When the elementary step cyclo[C(CHCH₃)CHCHCHCHCH]* + O* -> cyclo[C(CHCH₂)CHCHCHCHCH]* + OH* on the Ru(0001) surface is calculated with optB88-vdW//rev-vdW-DF2 (remark: not checked against measurements), the reaction energy (each species adsorbed separately) is 0.49 eV.
We ran RPBE//rev-vdW-DF2 on cyclo[C(CHCH₃)CHCHCHCHCH]* + * → cyclo[C(CHCH₂)CHCHCHCHCH]* + H* over Mo(321) (remark: not checked against measurements) and found that its reaction energy (each species adsorbed separately) is -0.31 eV.